DFT results

According to ωB97M(2)//PBE0-D3(BJ), the gas-phase reaction InF3 + H2S → InF2(SH) + HF (remark: not checked against measurements; the saddle lies below the separated products; the reactants first form a complex; the barrier from the reactants' complex may be much higher) has an apparent enthalpy barrier of the single step at 298 K, relative to infinitely separated reactants of -52.9 kJ/mol.

According to PBE0-D3(BJ), the gas-phase reaction Mn(MeCp)(CO)3 + H2O → Mn(OH)(CO)3 + MeCpH (remark: not checked against measurements; the saddle lies below the separated products; the barrier from the reactants' complex may be much higher) has an apparent enthalpy barrier of the single step at 298 K, relative to infinitely separated reactants of 186.4 kJ/mol and an activation entropy ΔS‡ at 298 K and 1 bar, elementary step, referenced to the isolated reactants of -139 J/(mol K).

According to r2SCAN-D4//PBE0-D3(BJ), the gas-phase reaction Al(EtCp)(CH3)2 → Al(CH3)3 + cyclo[C(CH2)CHCHCHCH] (remark: the same calculation in ωB97M-V missed its lab check on main-group barriers; a bond opens before this saddle, over an unknown barrier) has an activation enthalpy of an individual reaction step at 298 K of 168.0 kJ/mol.

According to ωB97M(2)//PBE0-D3(BJ), the gas-phase reaction SiHMe3 + HF → SiHMe2F + CH4 (remark: not checked against measurements; the barrier from the reactants' complex may be much higher) has an apparent enthalpy barrier of the single step at 298 K, relative to infinitely separated reactants of 152.1 kJ/mol.